First-principles data

We ran hybrid DFT (HSE06) on AlGaMgS2SeTe (P1) ((001) biaxial strain, ε = -1.6%) and found that its calculated lowest direct band-gap energy E_dir is 3.016 eV, its strain energy Es is 1.964 meV per atom and its average in-plane normal stress (+ tensile, − compressive) is -0.783 GPa.